Simulation summary

We ran G0W0 with the Wannier-Mott model (from r²SCAN) on BaS4Sn3 (Pm, #6) (remark: with the binding by the Wannier-Mott model) and found that its computed optical band gap (G0W0-BSE) is 1.48 eV and its lowest direct excitonic transition energy from G₀W₀ and the Bethe–Salpeter equation is 1.48 eV.